RaAlInTe<sub>4</sub> [I222] (ε_[100] = +1.2%, uniaxial) was studied in r²SCAN (remark: without LO-TO splitting), where its highest-frequency Γ mode without LO–TO splitting equals 307 cm-1.

Within SevenNet-l3i5 (machine-learned potential), YScAu [I4mm] (remark: without LO-TO splitting) is found to have a highest-frequency Γ mode without LO–TO splitting of 181 cm-1.